amorphous-phase Ga2O3, Ga atom (neighbours O at 1.84, 1.84, 1.92, 1.94 and 2.10 Å; nearest metal Ga at 2.91 Å; 4.92 Å from the defect) at an O vacancy holding one H (charge 0; as H on metal; the missing O was bonded to 3 Ga; nearest metals Ga at 1.9 Å, Ga at 2.1 Å, Ga at 2.3 Å, Ga at 3.1 Å and Ga at 3.1 Å) | DFT (r2SCAN) (remark: not checked against measurements; a learned potential made the glass; this method's Ga and In couplings were 30 to 70% too small in two measured radicals; the isotropic part lacks core polarization; this form is never the stable one in HSE06) | isotropic ⁶⁹Ga hyperfine coupling 170 MHz | principal ⁶⁹Ga hyperfine value (smallest in size) 165 MHz | principal ⁶⁹Ga hyperfine value (middle in size) 165 MHz | principal ⁶⁹Ga hyperfine value (largest in size) 180 MHz